Computed values

We ran r2SCAN+rVV10 on Ca2SiSe4 in Pnma (calculated at 600 K) and found that its lattice thermal conductivity is 1.2 W m-1 K-1, its lattice contribution to thermal conductivity in the isotopically pure limit is 1.2 W m-1 K-1, its lattice thermal conductivity including grain-boundary scattering (100 nm grains) is 1.0 W m-1 K-1, its thermal diffusivity of the lattice is 0.85 mm²/s, its isochoric heat capacity Cv is 1.45 MJ/(m³ K) and its anharmonic linewidth/frequency (heat-capacity-weighted, %) is 3.8.
When CaMg(TeO3)2 in C2/c (calculated at 300 K) is calculated with DFT (r2SCAN), the a-axis phonon thermal conductivity κ_ph is 1.6 W m-1 K-1, the LTC along the b-axis is 1.1 W m-1 K-1 and the κ_ph ∥ c is 1.5 W m-1 K-1.